Calculated properties

formula & space group & system & functional & remark & result \\
\hline
HfSiO$_4$ & I4$_1$/amd & substitutional B on the Si site & DD-RSH-CAM & this method missed its lab check & acceptor level (0/-) above E$_v$ 2.51 eV; acceptor level (0/-) below E$_c$ 6.35 eV \\
wurtzite GaN & P63mc & interstitial Co & DD-RSH-CAM & a lower state may be missing; less sure for a partly filled d or f shell; this method missed its lab check & double donor level (2+/+) above E$_v$ 2.27 eV; double donor level (2+/+) below E$_c$ 1.37 eV \\